Crystal, Symmetry, Functional, Formation energy from the elements [eV per atom]
Tl2ZnGeO4, No. 82, r2SCAN meta-GGA, -1.38
Pt3Ga2Al3Si, No. 44, DFT (PBEsol), -0.74
MgZrRhTl, No. 216, r2SCAN+rVV10, -0.32
SrZnGeO4, No. 82, r2SCAN meta-GGA, -2.23